Calculations on K2Tl2P2S6 in C2/m with r²SCAN+rVV10 yield a phosphorus electric field gradient (Vzz) of 1.43 ×10²¹ V/m² and an asymmetry parameter η of the P EFG tensor of 0.16.